A Cl atom (bonded to Mg of the surface) of reacted SiMe3Cl (split into C3H9Si (on O) and Cl (on Mg)) on bare MgO(100) surface (surface coverage 0.71 nm⁻²) was studied in r²SCAN+rVV10 (remark: other products may be lower), where its d(Cl–Mg_surf) equals 2.39 Å and its vertical distance above the highest heavy atom of the adsorbate-free surface equals 2.6 Å.